Calculated properties

We ran DFT (r2SCAN) on Li5HCl4 (I4/mmm) (-1% uniaxial strain along [110]) and found that its volume is 15.3 Å3/atom.